Within transition-state theory on HSE06-D3(BJ)//r2SCAN+rVV10, the reaction Ge2H6(g) → GeH3* + GeH3* (dissociative adsorption; GeH3 goes to the Si atom and GeH3 to the Ge atom) at two bonded surface atoms (bare Si and bare Ge) on otherwise hydrogen-covered silicon (110) surface (1.25 nm² cell) (remark: r2SCAN+rVV10 missed its lab check on barriers) is found to have a log10 r (r in s⁻¹ per free site), from the gas phase at 1 Torr and 400 °C of 2.1, a log10 r (r in s⁻¹ per free site), from the gas phase at 1 Torr and 600 °C of 2.0, a log10 r (r in s⁻¹ per free site), from the gas phase at 1 Torr and 800 °C of 2.0, a log10 r (r in s⁻¹ per free site), from the gas phase at 1 Torr and 1000 °C of 2.0, a log10 of the surface reaction rate constant in s⁻¹, starting from the adsorbed state, at 400 °C of 8.7 and a log10 of the surface reaction rate constant in s⁻¹, starting from the adsorbed state, at 600 °C of 9.6.